## YAl5N6 (P3m1), +4.5% biaxial strain in the (11-20) plane, other dimensions held
PET-OMat-S+D3(BJ) (machine-learned potential) results
ΔE vs. the undeformed cell: 55.31 meV atom⁻¹
avg. in-plane stress (+ = tension): 15.80 GPa

## Ba2ZrTiO6 (Pmm2), +1.5% uniaxial strain along [001]
rigid-ion Morse (force field) results
remark: doubtful
ΔE vs. the undeformed cell: 2.359 meV atom⁻¹
uniaxial normal stress (compression negative): 3.562 GPa